Calculated properties

formula  case  functional  remark  result
amorphous Si3N4, surface groups: 4.3 NH2/nm² + 4.3 NH/nm²  reaction iPrOH → OiPr* + H* (by O-H scission, opening one of the surface's Si-N bonds; iPrOH = isopropanol), A = 1.16 nm², P = 10 Pa  transition-state theory on rev-vdW-DF2//r2SCAN+rVV10  this method missed its lab check on sticking probabilities; its edge-sharing tetrahedra may be unusually reactive; one patch of a glass that a learned potential made; the slab has a lower form  Arrhenius E_a of the reaction from the adsorbed state at 250 °C 1.23 eV; log10 of the rate constant from the adsorbed state in s⁻¹ at 250 °C -0.2; log10(k_rev/s⁻¹) at 250 °C -1.2; log10 of the one-way (forward) rate per site in s⁻¹ at 250 °C, with no reverse reaction -5.4
Ru (0001), bare  reaction C6H17N2Si* + H2 → SiMe2(NMe2)2 + H* at a full inhibitor layer of bis(dimethylamino)dimethylsilane (bound by SiMe2(NMe2)2 → SiC6H17N2* + ½ H2; 1.9 per nm²), A = 1.57 nm², P = 10 Pa  transition-state theory on rev-vdW-DF2//r2SCAN+rVV10  r2SCAN+rVV10 missed its lab check on layers' densities and losses; the reference surface relaxed to a lower form  Arrhenius E_a of the reaction from the adsorbed state at 250 °C 0.34 eV; log10 of the rate constant from the adsorbed state in s⁻¹ at 250 °C 8.7; log10(k_rev/s⁻¹) at 250 °C 5.7; Arrhenius-form activation energy for release of the gaseous product from the surface at 250 °C 0.86 eV; log10(k_des/s⁻¹) of the gaseous product at 250 °C 13.0; log10 of the reactive uptake coefficient at 250 °C -5.3
methylated amorphous SiO2 (a model of SiOCH), with 2.8 Si-CH3 and 1.4 OH per nm²  reaction Ru(chd)(CO)3 → Ru(chd)(CO)2* + CO (Ru(chd)(CO)3 = tricarbonyl(1,3-cyclohexadiene)ruthenium), 1.45 nm² cell, gas at 10 Pa  transition-state theory on rev-vdW-DF2//r2SCAN+rVV10  this method missed its lab check on sticking probabilities; one patch of a glass that a learned potential made; the slab may have a lower form; with estimated vibrations  Arrhenius E_a of the reaction from the adsorbed state at 250 °C 1.51 eV; log10 of the rate constant from the adsorbed state in s⁻¹ at 250 °C -1.7; log10(k_rev/s⁻¹) at 250 °C 10.6; log10 of the reactive uptake coefficient at 250 °C -15.3
bare C54 TiSi2(001) surface  reaction SiMe2(NMe2)2 → SiMe2(NMe2)* + NMe2* (with further changes of bonds; SiMe2(NMe2)2 = bis(dimethylamino)dimethylsilane), A = 1.57 nm², P = 10 Pa  transition-state theory on optB88-vdW//r2SCAN+rVV10  r2SCAN+rVV10 missed its lab check on sticking probabilities; a lower path may exist; other bonds change too; the slab has a lower form  Arrhenius E_a of the reaction from the adsorbed state at 250 °C 0.42 eV; log10 of the rate constant from the adsorbed state in s⁻¹ at 250 °C 7.1; log10(k_rev/s⁻¹) at 250 °C 1.1; log10 of the one-way (forward) rate per site in s⁻¹ at 250 °C, with no reverse reaction 3.5
bare W(110)  reaction Mo(PhEt)2 → C16H19Mo* + H* (by C-H scission; Mo(PhEt)2 = bis(ethylbenzene)molybdenum) at a full inhibitor layer of (dimethylamino)trimethylsilane (bound by SiMe3(NMe2) → SiC5H14N* + ½ H2; 2.0 per nm²), 1.48 nm² cell, gas at 10 Pa  transition-state theory on r2SCAN+rVV10  not checked against measurements; an unconfirmed saddle; other bonds change too; the inhibitors move aside, over an unknown barrier; with estimated vibrations  Arrhenius E_a of the reaction from the adsorbed state at 250 °C 0.78 eV; log10(A / s⁻¹) for the reaction from the adsorbed state at 250 °C 11.6; log10 of the rate constant from the adsorbed state in s⁻¹ at 250 °C 4.2; log10(k_rev/s⁻¹) at 250 °C 7.4
amorphous WO3 with 4.1 OH per nm² (a model of tungsten's native oxide)  reaction O-H* + Ru(EtCp)2 → O-Ru(EtCp)* + EtCpH (Ru(EtCp)2 = bis(ethylcyclopentadienyl)ruthenium) at a full inhibitor layer of bis(dimethylamino)dimethylsilane (bound by SiMe2(NMe2)2 + 2 H* → SiC4H13N* + C2H7N; 2.0 per nm²), less one molecule per cell,, 1.46 nm² cell, gas at 10 Pa  transition-state theory on HSE06-D3(BJ)//r2SCAN+rVV10  not checked against measurements; from a constrained structure, not a true saddle; one patch of a glass that a learned potential made; with estimated vibrations  Arrhenius E_a of the reaction from the adsorbed state at 250 °C 2.08 eV; log10 of the rate constant from the adsorbed state in s⁻¹ at 250 °C -6.9; log10(k_rev/s⁻¹) at 250 °C 12.8; log10 of the reactive uptake coefficient at 250 °C -14.8
amorphous Al2O3 with 7.2 OH per nm²  reaction O-H* + SiH3Me → O-SiH2Me* + H2 (SiH3Me = methylsilane), 1.11 nm² cell, gas at 10 Pa  transition-state theory on optB88-vdW//r2SCAN+rVV10  r2SCAN+rVV10 missed its lab check on sticking probabilities; a higher saddle may lie on the way; includes a surface proton's move; one patch of a glass that a learned potential made; other bonds change too; the slab has a lower form  Arrhenius E_a of the reaction from the adsorbed state at 250 °C 0.74 eV; log10 of the rate constant from the adsorbed state in s⁻¹ at 250 °C 3.3
Cu (111), bare  reaction Ru(EtCp)2 → C14H17Ru* + H* (by C-H scission; Ru(EtCp)2 = bis(ethylcyclopentadienyl)ruthenium) at a full inhibitor layer of benzenethiol (bound by PhSH → C6H5S* + ½ H2; 5.4 per nm²), less one molecule per cell,, A = 1.48 nm², P = 10 Pa  transition-state theory on r2SCAN+rVV10  not checked against measurements; an unconfirmed saddle; the inhibitors move aside, over an unknown barrier; with estimated vibrations  Arrhenius E_a of the reaction from the adsorbed state at 250 °C 2.51 eV; log10(A / s⁻¹) for the reaction from the adsorbed state at 250 °C 13.9; log10 of the rate constant from the adsorbed state in s⁻¹ at 250 °C -10.3; log10(k_rev/s⁻¹) at 250 °C 11.2; log10 of the reactive uptake coefficient at 250 °C -23.7
amorphous Ta2O5 with 4.7 OH per nm²  reaction O-H* + Ru(EtCp)2 → O-Ru(EtCp)* + EtCpH (Ru(EtCp)2 = bis(ethylcyclopentadienyl)ruthenium) at a full inhibitor layer of acetylacetone (enol) (bound by Hacac + OH* → C5H7O2* + H2O; 3.1 per nm²), less one molecule per cell,, 1.27 nm² cell, gas at 10 Pa  transition-state theory on r2SCAN+rVV10  not checked against measurements; a lower path may exist; one patch of a glass that a learned potential made; the slab has a lower form; with estimated vibrations  Arrhenius E_a of the reaction from the adsorbed state at 250 °C 2.35 eV; log10(A / s⁻¹) for the reaction from the adsorbed state at 250 °C 12.0; log10 of the rate constant from the adsorbed state in s⁻¹ at 250 °C -10.6; log10(k_rev/s⁻¹) at 250 °C 1.8; log10 of the reactive uptake coefficient at 250 °C -19.2
TiN(111) fully covered by NH groups sitting where the next N atoms would be  reaction N-H* + Ru(EtCp)2 → N-Ru(EtCp)* + EtCpH (Ru(EtCp)2 = bis(ethylcyclopentadienyl)ruthenium), A = 0.93 nm², P = 10 Pa  transition-state theory on r2SCAN+rVV10  this method missed its lab check on sticking probabilities; a structure isn't fully relaxed; crowded by its periodic images; the path was followed in a higher electronic state  Arrhenius E_a of the reaction from the adsorbed state at 250 °C 3.08 eV; log10(A / s⁻¹) for the reaction from the adsorbed state at 250 °C 13.8; log10 of the rate constant from the adsorbed state in s⁻¹ at 250 °C -15.9; log10(k_rev/s⁻¹) at 250 °C 3.2; log10 of the reactive uptake coefficient at 250 °C -24.6
Mo (110), bare  reaction MoCl5 → MoCl4* + Cl* at a full inhibitor layer of 1-hexyne (bound by BuCCH → C6H9* + ½ H2; 5.9 per nm²), less one molecule per cell,, A = 1.54 nm², P = 10 Pa  transition-state theory on r2SCAN+rVV10  not checked against measurements; from a constrained structure, not a true saddle; the adsorbed precursor is ionized, so this holds only at about one per cell; the inhibitors move aside, over an unknown barrier; the rate leaves out the wait in a deeper state, so may be far too fast; the top may be a constrained point on the way into the layer; with estimated vibrations  Arrhenius E_a of the reaction from the adsorbed state at 400 °C 0.64 eV; log10(A / s⁻¹) for the reaction from the adsorbed state at 400 °C 12.2; log10 of the rate constant from the adsorbed state in s⁻¹ at 400 °C 7.4; log10 of the one-way (forward) rate per site in s⁻¹ at 400 °C, with no reverse reaction 3.8
hydrogen-passivated Si0.5Ge0.5(100)-(2×1) surface with a single H on every dimer atom  reaction BuSH → SBu* + H* (by S-H scission, opening one of the surface's Si-Ge bonds; BuSH = butanethiol), A = 1.22 nm², P = 10 Pa  transition-state theory on rev-vdW-DF2//r2SCAN+rVV10  this method missed its lab check on sticking probabilities; a higher saddle may lie on the way; one random arrangement of the alloy; the saddle covers only part of the step  Arrhenius E_a of the reaction from the adsorbed state at 250 °C 1.02 eV; log10 of the rate constant from the adsorbed state in s⁻¹ at 250 °C 1.7; log10(k_rev/s⁻¹) at 250 °C -0.3; log10 of the one-way (forward) rate per site in s⁻¹ at 250 °C, with no reverse reaction -7.9
dimerized Si(100)-(2×1) surface saturated with one H atom per dimer atom  reaction Si-H* + hexyne → Si-(hexyne·H)* (hexyne = 3-hexyne), A = 1.18 nm², P = 10 Pa  transition-state theory on optB88-vdW//r2SCAN+rVV10  r2SCAN+rVV10 missed its lab check on sticking probabilities; a higher saddle may lie on the way; an unconfirmed saddle  Arrhenius E_a of the reaction from the adsorbed state at 250 °C 1.12 eV; log10 of the rate constant from the adsorbed state in s⁻¹ at 250 °C 0.5; log10(k_rev/s⁻¹) at 250 °C -12.0; log10 of the reactive uptake coefficient at 250 °C -11.8
a-HfO2 (6.7 OH/nm²)  reaction O-H* + GeH4 → O-GeH3* + H2, A = 1.19 nm², P = 10 Pa  transition-state theory on optB88-vdW//r2SCAN+rVV10  r2SCAN+rVV10 missed its lab check on sticking probabilities; one patch of a glass that a learned potential made  Arrhenius E_a of the reaction from the adsorbed state at 250 °C 1.48 eV; log10 of the rate constant from the adsorbed state in s⁻¹ at 250 °C -4.0; log10(k_rev/s⁻¹) at 250 °C -2.4; log10 of the reactive uptake coefficient at 250 °C -14.8
bare NiSi(010) slab cut from the Pnma cell with b as its shortest edge  reaction Ru(tmm)(CO)3 → Ru(tmm)(CO)2* + CO* (Ru(tmm)(CO)3 = tricarbonyl(trimethylenemethane)ruthenium) at a full inhibitor layer of (dimethylamino)trimethylsilane (bound by SiMe3(NMe2) → SiC5H14N* + ½ H2; 0.9 per nm²), A = 1.13 nm², P = 10 Pa  transition-state theory on r2SCAN+rVV10  not checked against measurements; the slab has a lower form; with estimated vibrations  Arrhenius E_a of the reaction from the adsorbed state at 250 °C 0.29 eV; log10(A / s⁻¹) for the reaction from the adsorbed state at 250 °C 13.1; log10 of the rate constant from the adsorbed state in s⁻¹ at 250 °C 10.3; log10(k_rev/s⁻¹) at 250 °C 3.2; log10 of the one-way (forward) rate per site in s⁻¹ at 250 °C, with no reverse reaction 4.2
Co (0001), bare  reaction SiMe3(NMe2) → C5H14NSi* + H* (by C-H scission; SiMe3(NMe2) = (dimethylamino)trimethylsilane), A = 0.84 nm², P = 10 Pa  transition-state theory on optB88-vdW//r2SCAN+rVV10  r2SCAN+rVV10 missed its lab check on sticking probabilities  Arrhenius E_a of the reaction from the adsorbed state at 250 °C 0.49 eV; log10 of the rate constant from the adsorbed state in s⁻¹ at 250 °C 9.1; log10(k_rev/s⁻¹) at 250 °C 8.3; log10 of the reactive uptake coefficient at 250 °C -0.8